DFT results

compound & system & functional & remark & lowest principal static dielectric constant & intermediate principal static dielectric constant & highest principal value of the static permittivity tensor \\
\hline
perovskite SrHfO3 with 1 La and 1 K co-substituted on the Sr site in 8 formula units & lowest-energy configuration found, zero stress, space group Pm, pseudocubic axes a ≤ b ≤ c, single-domain response at 0 K and constant strain & GGA-PBEsol & the same calculation in r2SCAN+rVV10 missed its lab check & 26.8 & 29.9 & 31.9 \\
Ruddlesden-Popper Sr5Ti4O13 with 2 Sr replaced by La and 2 Ti replaced by Al per 2 formula units & lowest-energy arrangement found, stress-free, space group P-1, axes of the ideal Ruddlesden-Popper cell with a ≤ b, single domain at 0 K, clamped strain & LDA & the same calculation in r2SCAN+rVV10 missed its lab check & 27.9 & 58.5 & 61.4 \\
(Mg, W) co-doped rutile TiO2 with 1 Mg and 1 W on Ti sites in 16 formula units & lowest-energy configuration found, zero stress, Fmm2, ideal rutile axes a ≤ b, single domain at 0 K, clamped strain & LDA & the same calculation in r2SCAN+rVV10 missed its lab check; functionals disagree over twofold along one direction; functionals disagree on how polar it is; undoped rutile TiO2 comes out much too soft & 177 & 182 & 251 \\
rock-salt MgO with 4 Cd for Mg in 16 formula units & one quasi-random cell, stress-free, space group P1, pseudocubic axes a ≤ b ≤ c, single domain at 0 K and fixed strain & LDA & the same calculation in r2SCAN+rVV10 missed its lab check; r2SCAN+rVV10 misses the rise in permittivity seen in real (Be,Mg)O films & 13.4 & 14.5 & 15.1 \\
Ruddlesden-Popper Sr4Ti3O10 with 2 Sn for Ti in 2 formula units & lowest arrangement found, stress-free, space group P21/c, the ideal Ruddlesden-Popper cell's axes a ≤ b, single domain at 0 K and fixed strain & GGA-PBEsol & the same calculation in r2SCAN+rVV10 missed its lab check; the Ruddlesden-Popper cell can't hold tilts that may lower it; functionals give different space groups & 22.2 & 128 & 129 \\
perovskite CaTiO3 with 1 substitutional Zn_Ti and 1 V_O in 8 formula units & most favorable arrangement found, cell and ions relaxed, space group P1, pseudo-cubic axes with a ≤ b ≤ c, monodomain fixed-strain response at 0 K & GGA-PBEsol & the same calculation in r2SCAN+rVV10 missed its lab check; the cell is polar, so this may be a frozen ferroelectric's response; r2SCAN+rVV10 overestimates undoped CaTiO3's permittivity & 115 & 141 & 181 \\
perovskite-type PbTiO3 & (111) film, ε_biax = +2%, Cm, pseudocubic axes ordered a ≤ b ≤ c, single domain, T = 0 K, constant strain & GGA-PBEsol & the same calculation in r2SCAN+rVV10 missed its lab check; the cell is polar, so this may be a frozen ferroelectric's response & 25.8 & 146 & 299 \\
perovskite SrZrO3 with 4 Sn for Zr in 8 formula units & one quasi-random cell, stress-free, space group P-1, pseudocubic axes a ≤ b ≤ c, single domain at 0 K and fixed strain & r2SCAN+rVV10 with PBEsol's Born charges and ε∞ & this method missed its lab check & 20.3 & 23.2 & 23.6 \\
hafnium-substituted rock-salt MgO with 2 Mg vacancies, 2 Hf for Mg per 16 formula units & minimum-energy arrangement found, unstressed, SG C2/m, axes of the pseudocubic cell labeled a ≤ b ≤ c, single domain, T = 0 K, fixed strain & r2SCAN+rVV10 with PBEsol's Born charges and ε∞ & this method missed its lab check; r2SCAN+rVV10 misses the rise in permittivity seen in real (Be,Mg)O films & 9.62 & 12.8 & 14.1 \\
a (101) superlattice of rutile TiO2 and GeO2 & 2 and 2 cation planes in turn, stress-free, space group P21/c, the ideal rutile cell's axes, single domain at 0 K and fixed strain & r2SCAN+rVV10 with PBEsol's Born charges and ε∞ & this method missed its lab check; undoped rutile TiO2 comes out much too soft & 23.3 & 31.0 & 39.2 \\
perovskite BaTiO3:Zn,La (1 Zn_Ti + 2 La_Ba per 8 f.u.) & most stable configuration found, fully relaxed cell, monoclinic Cm, pseudocubic a ≤ b ≤ c, monodomain, constant strain, T = 0 K & LDA & the same calculation in r2SCAN+rVV10 missed its lab check; a very soft mode makes the permittivity uncertain along one axis; the cell is polar, so this may be a frozen ferroelectric's response & 53.0 & 77.5 & 560 \\
perovskite SrTiO3:Ba,Hf (6 Ba_Sr + 6 Hf_Ti per 8 f.u.) & single SQS supercell, relaxed to zero stress, Cm symmetry, pseudocubic lattice with a ≤ b ≤ c, monodomain at 0 K, strain clamped & LDA & the same calculation in r2SCAN+rVV10 missed its lab check; the cell is polar, so this may be a frozen ferroelectric's response; omits the quantum motion that keeps real SrTiO3 non-polar & 37.3 & 52.7 & 60.3 \\
rutile-type TiO2 with 1 Ga on the Ti sublattice and 1 Cl on the O sublattice per 16-formula-unit cell & lowest-energy configuration found, relaxed at zero stress, space group Cm, ideal rutile axes a ≤ b, single domain, clamped, 0 K & r2SCAN+rVV10 with PBEsol's Born charges and ε∞ & this method missed its lab check; the rutile cell can't hold a distortion that may lower it; the cell is polar, so this may be a frozen ferroelectric's response; undoped rutile TiO2 comes out much too soft & 45.7 & 138 & 244 \\
(Nd, Ta) co-doped rutile TiO2 with 1 Nd and 1 Ta on Ti sites in 16 formula units & lowest-energy configuration found, relaxed at zero stress, space group Cm, ideal rutile axes a ≤ b, single domain, clamped, 0 K & LDA & the same calculation in r2SCAN+rVV10 missed its lab check; the rutile cell is partly reconstructed; the rutile cell can't hold a distortion that may lower it; the cell is polar, so this may be a frozen ferroelectric's response; undoped rutile TiO2 comes out much too soft & 151 & 310 & 369 \\
perovskite SrTiO3 with 4 Bi for Sr and 4 Sc for Ti in 8 formula units & one quasi-random cell, stress-free, space group Cc, pseudocubic axes a ≤ b ≤ c, single domain at 0 K and fixed strain & LDA & the same calculation in r2SCAN+rVV10 missed its lab check; a very soft mode makes the permittivity uncertain along one axis; the cell is polar, so this may be a frozen ferroelectric's response; omits the quantum motion that keeps real SrTiO3 non-polar & 38.0 & 43.2 & 223 \\